Computed values

Q: What does r2SCAN meta-GGA give for Hf8CN4 (R-3m)?
A: The total magnetic moment per atom is 0.00 Bohr magnetons per atom.

Task: estimate the r2SCAN+rVV10 result for AgTiP<sub>2</sub>S<sub>6</sub> (C2, No. 5) (remark: the magnetic order is undecided).
Answer: total magnetic moment per atom 0.10 Bohr magnetons per atom